Calculated properties

According to DD-r²SCAN + one-dimensional multiphonon theory with HSE06 coupling, a vacancy of Al in rhombohedral LaAlO3 [R-3c] (net spin 3 μB at charge +2 and 2 μB at charge +1) (remark: the same atoms are lower as another defect; the spin is unsure; from an extrapolated curve; such values missed their lab check badly, and real capture can be far faster) has a direct multiphonon-emission cross section for valence-band hole capture at room temperature, q = +1 of 3.9e-16 cm².

According to HISS + one-dimensional multiphonon theory with HSE06 coupling, the W-H pair (W$_{Hf}$–H$_{i}$) in ordered Hf$_{0.5}$Zr$_{0.5}$O$_2$ [Pc, no. 7] (net spin moment: 1 μB for charge -2, 0 μB for charge -3, metastable defect configuration for charge -2) (remark: such values missed their lab check badly, and real capture can be far faster) has a direct nonradiative multiphonon electron capture cross section at room temperature, initial charge state -2 of 5.5e-18 cm².